Computed values

Formula	Theory	Active dopant at the surface [10¹⁹ cm⁻³]
45-nm-thick silicon film containing 1×10²¹ phosphorus atoms/cm³ on a wafer with 2×10¹⁷ boron atoms/cm³ after 0.001 seconds at 1250 °C with 2 times as many interstitials	r2SCAN solubility by mass action in a pair-diffusion simulation	33.8
30 nm Sb-doped Ge (2×10¹⁹ cm⁻³) on Ga-doped Ge (1×10¹⁶ cm⁻³) after annealing at 780 °C for 0.0135 s	VASP (LDA)	1.51